## AlMg2LiO4 (Pmc21)
DFT (r2SCAN) results
crystallographic density D_x: 3.51 g/cm^3
formation energy with respect to competing phases: 79 meV/atom
cohesive energy E_c: 5.39 eV/atom

## (01-1) Ta3IrIn3Bi8SbO28 surface (P1)
DFT (r2SCAN) results
remark: may be polar
surface energy γ: 0.90 J/m²

## ScBO3 (scandium borate) (C2/c)
hybrid DFT (HSE06) results
calculated bandgap: 6.42 eV

## SiTeSe (Cc)
the study of doping limits (r²SCAN+rVV10, against HSE06's band edges) results
Fermi-level limit for hole doping, measured upward from the top of the valence band: -0.48 eV
n-type Fermi-level limit below E_C: 0.03 eV
larger of the doping-limit offsets E_C − E_lim(n) and E_lim(p) − E_V: 0.03 eV

## Nb4MgBa2O9 (P4/mmm)
DFT (r2SCAN) results
crystallographic density D_x: 6.17 g/cm^3
formation energy with respect to competing phases: 187 meV/atom
cohesive energy E_c: 6.28 eV/atom
total density of states (TDOS) at E_F: 0.18 per eV per atom

## RuCaO4 (Pbcn)
hybrid DFT (HSE06) results
calculated smallest direct gap: 2.18 eV

## Ca3Li4Si2N6 (C2/m), anion: N
r²SCAN+rVV10 results
hydrolysis energy (forming NH3): -2.79 eV per H₂O

## Bi2O3 (bismuth oxide) (Fd-3m), spin polarisation off
hybrid DFT (HSE06) results
formation enthalpy: -1.09 eV/atom
expt.: Bi2O3 (monoclinic, P21/c): formation enthalpy -574 kJ/mol (298 K)

## LiAuF4 (lithium tetrafluoroaurate) (Cmc21)
hybrid DFT (HSE06) results
calculated bandgap: 4.27 eV

## Pd2La2Se (P-3m1)
DFT (r2SCAN) results
net spin moment: 0.00 μB per atom

## half-Heusler SnAuY (F-43m)
DFT (r2SCAN) results
crystallographic density D_x: 8.95 g/cm^3
formation energy with respect to competing phases: -176 meV/atom
cohesive energy E_c: 4.56 eV/atom

## Re2MgN4 (Cmm2)
DFT (r2SCAN) results
net spin moment: 0.00 μB per atom